DFT results

formula	symmetry	case	method	result
Ga₂AlAs₃	I4̄m2	(001)-plane biaxial strain: -1.2%	PBEsol	volume 22.5 Å³ per atom
SrNiSn₃	I4mm	-	PBEsol	formation energy -0.49 eV per atom